Computed values

optPBE-vdW run on ordered MnAlSi₀.₇₅Ge₀.₂₅ (space group I4mm) (remark: doubtful: it includes the strain energy of another functional's geometry) finished: energy of mixing from MnAlGe and MnAlSi in the P4/nmm structure = 2.352 meV/atom